Q: What does LAK on r²SCAN geometries give for a Ga atom (bonded to 5 O; 3.48 Å from the defect) at an O vacancy (charge +2; the missing O was bonded to 1 In, 2 Ga and 1 Zn; nearest metals In at 2.2 Å, Zn at 2.4 Å, Ga at 2.5 Å, Ga at 2.8 Å and In at 3.1 Å) in a-InGaZnO4 obtained at a quenching rate of 3 K ps⁻¹ (remark: such values missed their lab check; a learned potential made the glass)?
A: The quadrupole coupling C_Q of ⁷¹Ga is -14.6 MHz.